crystal  theory  remark  migration barrier of the pair of substitutional Cl and a vacancy on Rh sites (along [001]) [eV]  migration barrier of the pair of substitutional Cl and a vacancy on Rh sites (along [1-20]) [eV]  migration barrier of the Cl interstitial or interstitialcy (along [001]) [eV]  migration barrier of the Cl interstitial or interstitialcy (along [1-20]) [eV]
Cl diffusion along the Σ5 (210)[001] symmetric tilt grain boundary in fcc Rh  RPBE  the same calculation in r2SCAN missed its lab check  1.25  1.63  0.30  1.03